With r2SCAN+rVV10, we obtain for the band of the twist of GeH2 bonded to two Si (mixed with the wag of GeH2 bonded to two Si; one mode per cell) at the reacting site before the step H* + H* → H2(g) (with both atoms from the first of two neighbouring top atoms that aren't dimerised (SiH-H and GeH-H); each site atom also has an outer H) on H/Si(001)-(2×1) (cell covering 2.4 square nanometres) (remark: not checked against measurements; this method's intensities are noisy on Si and Ge, and weak ones by twofold or more) an infrared intensity (per cell, field normal to the surface) of 0.1 km/mol.
With DFT-PBEsol, we obtain for the band of the O-H stretch of weakly hydrogen-bonded OH bonded to Si (one mode per cell) at the reacting site after the step O-H* + Hf(OMe)4 → O-Hf(OMe)3* + MeOH on α-cristobalite SiO2(101) with a single-silanol density of 4.9 nm⁻² (cell covering 1.6 square nanometres) (remark: not checked against measurements; the product may have lower forms) an infrared intensity (per cell, field normal to the surface) of 9.3 km/mol.
Calculations on the band of the rock of CH3 bonded to Si (mixed with the antisymmetric Si-C stretch of CH3 bonded to Si; the 2nd highest in wavenumber of 3 such; 2 modes per cell) at the reacting site after the step O-H* + SiMe3(NMe2) → O-SiMe3* + HNMe2 on hydroxylated (111) surface of bixbyite In2O3 with a bridging OH density of 3.4 nm⁻² (cell covering 1.8 square nanometres) with DFT-PBEsol (remark: not checked against measurements; the product may have lower forms) yield an infrared intensity (per cell, field normal to the surface) of 1.6 km/mol.
With r2SCAN+rVV10, we obtain for the band of the symmetric Mo-O stretch of O bonded to Mo (one mode per cell) at the reacting site after the step O-H* + MoO2Cl2 → O-MoO2Cl* + HCl on OH/H-terminated Ge(100)-(2×1) (one of each per dimer, all OH on the same side of the dimer row) (cell covering 1.3 square nanometres) (remark: not checked against measurements; this method's intensities are noisy on Si and Ge, and weak ones by twofold or more; the product may have lower forms) an infrared intensity (per cell, field normal to the surface) of 0.1 km/mol.
Calculations on the band of the bend of NH bonded to Hf and Si (one mode per cell) at the reacting site after the step N-H* + HfCp(NMe2)3 → N-Hf(C5H5)(NMe2)2* + HNMe2 on (0001)-oriented β-Si3N4 with 6.0 NH2 and 6.0 NH surface species per nm² (cell covering 1.5 square nanometres) with DFT-PBEsol (remark: not checked against measurements; the product may have lower forms; rough, from few k-points) yield an infrared intensity (per cell, summed over both in-plane directions) of 90 km/mol.
With rev-vdW-DF2, we obtain for the band of the antisymmetric deformation of CH3 bonded to Al and Si (mixed with the antisymmetric deformation of CH3 bonded to Si; 2 modes per cell) at the reacting site after the step SiMe3(NMe2) → SiMe3* + NMe2* on bare AlN(10-10) (0.9 nm² cell) (remark: not checked against measurements; the product may have lower forms) an infrared intensity (per cell, field normal to the surface) of 2.4 km/mol.
With DFT-PBEsol, we obtain for the band of the skeletal bend at Si bonded to two C, N and O (the lower in wavenumber of 2 such; 2 modes per cell) at the reacting site after the step O-H* + SiMe2(NMe2)2 → O-SiMe2(NMe2)* + HNMe2 on hydroxylated monoclinic HfO2(-111), with 2.3 terminal OH and 2.3 bridging OH per nm² (1.3 nm² cell) (remark: not checked against measurements; the product may have lower forms; less sure, as it couples to atoms that were held) an infrared intensity (per cell, field normal to the surface) of 1.3 km/mol.
Calculations on the band of the O-H stretch of OH bonded to two Al (the lower in wavenumber of 2 such; 4 modes per cell) at the reacting site before the step O-H* + HfI4 → O-HfI3* + HI on (0001)-oriented α-Al2O3 with a hydroxylated surface (15.3 bridging OH sites/nm²) (cell covering 1.4 square nanometres) with DFT-PBEsol (remark: not checked against measurements; rough, from few k-points) yield an infrared intensity (per cell, summed over both in-plane directions) of 110 km/mol.
Calculations on the band of the bend of OH bonded to two Sn (the higher in wavenumber of 2 such; 6 modes per cell) on hydroxylated rutile SnO2(110), with 4.7 terminal OH and 4.7 bridging OH per nm² (cell covering 1.3 square nanometres) with DFT-PBEsol (remark: not checked against measurements) yield an infrared intensity (per cell, field normal to the surface) of 6.1 km/mol.